silver(I) nitrite (C2) by r2SCAN+rVV10 shifted to the HSE06 gap -> refractive index n for 589 nm light polarised at 7° to the c axis 1.81, n_b(589 nm) 2.01, index of refraction at 589 nm approximately perpendicular to the bc-plane 2.35
C44H30N4 (P-1) by r2SCAN+rVV10 shifted to the HSE06 gap -> theoretical absorption edge offset above E_g 0.03 eV, absorption threshold for vertical transitions at α = 10 μm⁻¹ 2.01 eV, ideal solar cell efficiency η (thickness L = 0.5 μm, direct absorption) 19.8 %
TiZr3 (Imm2) by r²SCAN -> interband imaginary permittivity ε″ at 0.5 eV 49, interband imaginary permittivity ε″ at 0.75 eV 58, interband imaginary permittivity ε″ at 1 eV 45, interband imaginary permittivity ε″ at 1.25 eV 45, interband imaginary permittivity ε″ at 1.5 eV 36, interband imaginary permittivity ε″ at 2 eV 30
Cr2V5W5 (C2/m) by r²SCAN -> mean atoms-in-molecules (AIM) charge on V 0.68 e, mean atoms-in-molecules (AIM) charge on W -0.71 e, mean atoms-in-molecules (AIM) charge on Cr 0.07 e